When a neutral In vacancy (V_In) (site 2 of 2) in In2MgGeO6 (No. 146) (40-atom cell) is calculated with evGW@r2SCAN, the theoretical largest eigenvalue gap in the neighborhood of the Fermi level is 1.947 eV. When a Ti atom occupying a Sc lattice site (Ti_Sc) in AlIn2Sc2N5 (No. 166) (1 in 8) is calculated with HSE12 (remark: doubtful: a missing or small moment may come from starting with too little spin, or none), the theoretical largest eigenvalue gap in the neighborhood of the Fermi level is 2.284 eV, the cell spin magnetic moment is 0.000 Bohr magnetons and the maximum spin magnetic moment on a single atom is 0.000 Bohr magnetons. Experimentally, undoped CuAlS2 (I-42d) has a band gap of 3.6 eV (direct). When a Mo atom occupying a Cu lattice site (Mo_Cu) in chalcopyrite copper aluminum sulfide (1 in 8) is calculated with DD-RSH-CAM, the theoretical largest eigenvalue gap in the neighborhood of the Fermi level is 2.083 eV, the theoretical energy gap between occupied and unoccupied states is 2.083 eV, the cell spin magnetic moment is 5 Bohr magnetons and the maximum spin magnetic moment on a single atom is 3.159 Bohr magnetons. We ran LDA on a P atom occupying an As lattice site (P_As) (site 2 of 5) in BeAs2 (No. 15) (1 in 16) and found that its theoretical largest eigenvalue gap in the neighborhood of the Fermi level is 0.293 eV and its theoretical energy gap between occupied and unoccupied states is 0.293 eV. When neutral Si on the Ge site (Si_Ge) in GeSiO4 (No. 7) (24-atom cell) is calculated with mBJ, the theoretical largest eigenvalue gap in the neighborhood of the Fermi level is 7.323 eV and the theoretical energy gap between occupied and unoccupied states is 7.323 eV. We ran HISS on an isolated sheet of CdPb2O2I2 and found that its theoretical largest eigenvalue gap in the neighborhood of the Fermi level is 3.763 eV and its theoretical energy gap between occupied and unoccupied states is 3.763 eV. When BaCa2MgSi2O8 (P-3) is calculated with HSE06, the theoretical largest eigenvalue gap in the neighborhood of the Fermi level is 6.924 eV and the theoretical energy gap between occupied and unoccupied states is 6.924 eV. When a neutral Ge interstitial in YAlGe2O7 (C2) (33-atom cell) is calculated with evGW0@r2SCAN, the theoretical largest eigenvalue gap in the neighborhood of the Fermi level is 4.379 eV and the theoretical energy gap between occupied and unoccupied states is 4.379 eV. We ran HSE06 on Zn6Mg2S5Se3 (No. 156) and found that its theoretical largest eigenvalue gap in the neighborhood of the Fermi level is 2.672 eV and its theoretical energy gap between occupied and unoccupied states is 2.672 eV. We ran N12-SX on Cu2BaO2 (No. 141) and found that its theoretical largest eigenvalue gap in the neighborhood of the Fermi level is 2.465 eV and its theoretical energy gap between occupied and unoccupied states is 2.465 eV. When Hg substituting for Na in NaTlO2 (I41/amd) (1 in 8) is calculated with HSE06, the theoretical largest eigenvalue gap in the neighborhood of the Fermi level is 0.836 eV and the theoretical energy gap between occupied and unoccupied states is 0.000 eV. We ran HSE06 on a Rb atom occupying a Cs lattice site (Rb_Cs) in CsF2 (No. 139) (1 in 18) and found that its theoretical largest eigenvalue gap in the neighborhood of the Fermi level is 3.654 eV and its theoretical energy gap between occupied and unoccupied states is 3.654 eV.